Computed values

1. V3WN4 (P-6m2), (11-21) surface: r2SCAN meta-GGA surface energy 3.00 J/m2
2. AlTa2O6 (No. 136): HSE06 hybrid DFT theoretical band gap 1.47 eV